| Crystal | Symmetry | Method | Interband ε2 at 3 eV | Interband ε2 at 5 eV |
|---|---|---|---|---|
| rhombohedral Sc3ZrPd4 | R-3m, no. 166 | DFT (r2SCAN) | 4.9 | 14 |